Calculated properties

Tl2BaO2 [R-3m]
functional: r2SCAN+rVV10
gap slope with pressure: -5.1 meV/GPa
calculated gap slope with log volume: 0.18 eV
calculated least direct gap slope with log volume: -0.44 eV
hydrostatic bulk modulus: 35.8 GPa

Pb2SnCl8 [C2/m, monoclinic]
functional: r2SCAN+rVV10
distance to the next valence band: 0.00 eV

K2N3 [Fdd2, orthorhombic]
functional: r2SCAN+rVV10
volume: 33.3 Å³/atom

V4O5F7 [P1, triclinic]
functional: r2SCAN+U
electrons per atom (filled shells, V 3d): 2.9
band centre from the valence band top (filled shells, V 3d): -3.82 eV
electrons per atom (filled shells, O 2p): 4.6
band centre from the valence band top (filled shells, O 2p): -3.50 eV
electrons per atom (filled shells, F 2p): 5.6
band centre from the valence band top (filled shells, F 2p): -4.90 eV

VMoP2 [Pmc2_1, orthorhombic]
functional: r²SCAN
plasma frequency: 1.77 eV
rms Fermi velocity: 1.90 ×10⁵ m/s
resistivity times mean free path: 31.7 ×10⁻¹⁶ Ω m²
lowest plasma frequency: 1.42 eV
highest plasma frequency: 2.15 eV
resistivity times mean free path along best axis: 22.9 ×10⁻¹⁶ Ω m²

NaAsF6 [Fm-3m, cubic]
functional: r²SCAN
calculated least direct gap: 6.55 eV

Ti4Ni3Pd2 [C2/m, monoclinic]
functional: r²SCAN
elastic constant (C46): 8.5 GPa

LiSrScCl6 [P-31c, trigonal]
functional: r2SCAN+rVV10
nearest neighbours (Sc–Cl): 2.49 Å
nearest neighbours (Li–Cl): 2.54 Å
nearest neighbours (Sr–Cl): 2.89 Å

BaIrZn3 [Pm-3m, cubic]
functional: r²SCAN
wavelength (dip in reflectance): 710 nm
reflectance (dip in reflectance): 17 %

Rb2K3NaF6 [C2/m, monoclinic]
functional: r²SCAN
electron mass (normal to the ab plane): 0.52 m_e
electron mass (along a): 0.54 m_e
electron mass (along b): 0.54 m_e

Pd2Te [Pnma, orthorhombic]
functional: r²SCAN
electrons per atom (filled shells, Pd 4d): 9.3
band centre from the Fermi level (filled shells, Pd 4d): -2.99 eV
electrons per atom (filled shells, Te 5s): 1.7
band centre from the Fermi level (filled shells, Te 5s): -12.55 eV
electrons per atom (filled shells, Te 5p): 4.0
band centre from the Fermi level (filled shells, Te 5p): -4.69 eV

Sc6As2SeS3 [C2/m, monoclinic]
functional: r²SCAN
energy of formation: -1.91 eV/atom

Ga2GeO4 [Ama2, orthorhombic]
functional: r²SCAN
electron density of states mass: 2.2 m_e
effective density of conduction states at 300 K: 8e+19 per cm³
distance to the next conduction band: 0.06 eV
hole mass: 3.1 m_e
hole density of states mass: 5.5 m_e
effective density of valence states at 300 K: 3.2e+20 per cm³

Sc5PtZn4 [P4/mmm, tetragonal]
functional: r²SCAN
permittivity at 633 nm (ε1): -0.62
permittivity at 633 nm (ε2): 14

Hf4GaGe7 [I-4m2]
functional: r²SCAN
calculated band gap: 0.00 eV

Sr2MgZnBi4 [I-4m2, tetragonal]
functional: r2SCAN+rVV10
interband ε2 (0.5 eV): 8.7
interband ε2 (0.75 eV): 8.8
interband ε2 (1 eV): 4.1
interband ε2 (1.25 eV): 3.1
interband ε2 (1.5 eV): 3.7
interband ε2 (2 eV): 5.8

Sc3Au2 [P4/mbm, tetragonal]
functional: r²SCAN
absorption of a small sphere in water (400 to 700 nm): 25 μm²/μm³
absorption of a small sphere in water (700 to 1350 nm): 4.9 μm²/μm³

TaSBr [F-43m]
functional: HSE06
sizes of the largest moments within atomic spheres (Ta): 0.33 μB

AcCo2O6 [C2/m, monoclinic]
functional: r2SCAN+U
mean Bader basin volume (Co): 6.5 Å³
mean Bader basin volume (Ac): 21.8 Å³
mean Bader basin volume (O): 12.8 Å³

CuZrF6 [C2/m, monoclinic]
functional: HSE06
calculated least direct gap: 4.79 eV

Ge4Te9 [Pca2_1, orthorhombic]
functional: r2SCAN+rVV10
mean electron mass: 0.80 m_e

Ca2IrZn3 [R-3m, rhombohedral]
functional: r²SCAN
nearest neighbours (Ir–Zn): 2.68 Å
nearest neighbours (Ca–Zn): 3.10 Å

Ta4NbRu [Cmmm, orthorhombic]
functional: r²SCAN
elastic constant (C11): 327 GPa
elastic constant (C12): 155 GPa
elastic constant (C13): 187 GPa
elastic constant (C22): 353 GPa
elastic constant (C23): 153 GPa
elastic constant (C33): 340 GPa

LiGd4CuO8 [Cmmm]
functional: r²SCAN
field gradient Vzz (Li): 0.39 ×10²¹ V/m²
field gradient's asymmetry (Li): 0.01
quadrupole coupling size (Li): 0.377 MHz
highest NQR line (Li): 0.188 MHz
field gradient Vzz (Cu): -9.73 ×10²¹ V/m²
field gradient's asymmetry (Cu): 0.00